{"formula": "rhombohedral dimolybdenum carbide", "sg": "R-3m", "case": "(11-20)-oriented surface, 7.4-Å-thick slab", "xc": "DFT-HSE06", "density of electronic states g(E) within roughly 0.2 eV on either side of the Fermi level [states/eV per atom]": 0.535}
{"formula": "Ta5Mo2", "case": "(001) film, about 14 Å thick ({310} on the underlying cubic axes), with Nb for the outermost Ta", "xc": "DFT (LDA)", "density of electronic states g(E) within roughly 0.2 eV on either side of the Fermi level [states/eV per atom]": 0.896}